formula  system  theory  remark  Zn 1s BE shift (initial state only) vs. mean Zn BE of the defect-free film [eV]  initial-state ΔBE(Zn 1s) vs. the same atom without the defect [eV]
amorphous InGaZnO4 of low density (5.53 g/cm³)  Zn atom (bonded to 4 O; 2.48 Å from the defect) at an O vacancy (charge +2; the missing O was bonded to 1 Ga and 2 Zn; nearest metals Zn at 2.2 Å, Ga at 2.3 Å, Zn at 2.5 Å, Zn at 3.1 Å and Ga at 3.7 Å)  DFT (r2SCAN)  not checked against measurements; a learned potential made the glass; without the cell's charged background, about 0.2 eV higher per unit of positive charge; with the core hole its sign may differ  0.17  0.54